Calculated properties

Gd-doped layered hexagonal Al₀.₇₅Sc₀.₂₅N (16.7% of cation sites, layers held flat), 0 GPa, Al₂₈Sc₁₂Gd₈N₄₈ quasirandom supercell, single configuration by r2SCAN+rVV10 (remark: not checked against measurements) → energy above the wurtzite phase 141.9 meV per formula unit
hexagonal AlN (layered, sheets fixed flat) with an average In cation-site occupancy of 25% and the dopants in successively filled adjacent layers perpendicular to c, Al₃₆In₁₂N₄₈ cell at its equilibrium lattice parameters by DFT-PBEsol (remark: not checked against measurements) → energy above the wurtzite phase 347.1 meV per formula unit
Al₀.₆₇Sc₀.₃₃N in the NaCl (B1) structure containing 12.5% yttrium on the metal sites, 0 GPa, Al₂₆Sc₁₆Y₆N₄₈ quasirandom supercell, single configuration by r2SCAN+rVV10 (remark: this method missed its lab check) → energy above the wurtzite phase 133.1 meV per formula unit
cubic (zinc blende) Al₀.₆₇Sc₀.₃₃N with 6.25 cation% substitutional Be and compensating N vacancies (2.08% of N sites), 0 GPa, Al₂₉Sc₁₆Be₃N₄₇ quasirandom supercell, single configuration by DFT-r2SCAN (remark: not checked against measurements) → energy above the wurtzite phase 112.1 meV per formula unit
Y-doped layered hexagonal Ga₀.₇₅Sc₀.₂₅N (12.5% of cation sites, layers held flat), 0 GPa, Ga₃₀Sc₁₂Y₆N₄₈ quasirandom supercell, single configuration by DFT-PBEsol (remark: not checked against measurements) → energy above the wurtzite phase 166.9 meV per formula unit
layered hexagonal (held flat) AlN with Mg on 12.5% of the cation sites and Hf on 12.5% of the cation sites, stress-free, one quasi-random Al36Mg6Hf6N48 cell by DFT-PBEsol (remark: not checked against measurements) → energy above the wurtzite phase 81.0 meV per formula unit
zinc blende AlN co-doped with 8.33% Ca and 4.17% Ta on the cation sites, 0 GPa, Al₄₂Ca₄Ta₂N₄₈ quasirandom supercell, single configuration by DFT (LDA) (remark: not checked against measurements) → energy above the wurtzite phase 100.6 meV per formula unit
Lu-doped layered hexagonal GaN (8.33% of cation sites, layers held flat), 0 GPa, Ga₄₄Lu₄N₄₈ quasirandom supercell, single configuration by HSE06 on r2SCAN+rVV10 geometries (remark: not checked against measurements) → energy above the wurtzite phase 418.6 meV per formula unit